DFT results

[MACE-MPA-0 (machine-learned potential)] GaAuGeTeSe₃ (space group P1): formation energy from the elements = -0.29 eV per atom
[PBE+D3(BJ)] (110)-oriented GeSiO₄ surface (space group C222₁), 15.2 Å film: ionization energy = 8.22 eV
[r2SCAN] AlAg (space group Pm), neutral v(Ag) (site 4 of 4), 32-atom cell: mean outward NN displacement Δr around the defect = -0.049 Å, maximum host-atom displacement = 0.116 Å
[PW91] (112̄0)-oriented delafossite InCuO₂ surface (space group R3̄m), 10.1 Å film: electron affinity χ = 4.47 eV
[PBEsol] ZnCd₃Se₃Te (space group P3m1): unit cell dimension a = 4.300 Å, lattice constant c = 14.08 Å
[HSE06] Hf₂S₃Se, neutral v(S) (site 1 of 3) in a sheet, 36-atom cell (remark: doubtful: a hybrid seldom loses a moment, so this one has probably kept a false state from its start): computed widest DOS gap near the Fermi level EF = 1.864 eV, total magnetization of the cell = 0.000 μ_B, largest on-site spin moment = 0.000 μ_B
[SevenNet-l3i5 (machine-learned potential)] Al3Nb3N8 (space group Pm): volume per atom = 13.7 Å^3/atom
[PBE] Li₈SbAsV₂O₁₂ (space group C2) (remark: not the ground state): calculated density = 4.041 g/cc, mean nearest-neighbor separation = 2.004 Å, unit cell dimension a = 9.835 Å, cell parameter along the b axis = 8.912 Å, lattice constant c = 5.188 Å, lattice angle β of the conventional cell = 99.32 °
[PBE] (110)-oriented zincblende NbN surface (space group F4̄3m), 10.1 Å film: mean nearest-neighbor separation = 2.019 Å, height difference between the highest and lowest nuclei in the film = 8.785 Å, minimum distance between any two atoms = 1.954 Å
[LDA] InAlNb₆ (space group Pm3̄): electronic density of states near the Fermi level (within about 0.4 eV) = 1.284 states/eV per atom
[LDA] W₄SeS₇ (space group R3m), 2D sheet, 1 layer: computed smallest direct gap = 1.842 eV
[AM05] TiTaCN (space group P4/mmm), neutral C(N), 32-atom cell: electronic density of states near the Fermi level (within about 0.4 eV) = 0.336 states/eV per atom